Computed values

Task: estimate the AM05 result for Re substituting for Ag in Ag (Fm-3m) (1 in 27) (remark: doubtful).
Answer: density of states within about 0.4 eV of the Fermi energy 0.377 states/eV per atom, M_tot per cell 2.412 μB and largest local magnetic moment (spin contribution) 1.826 μB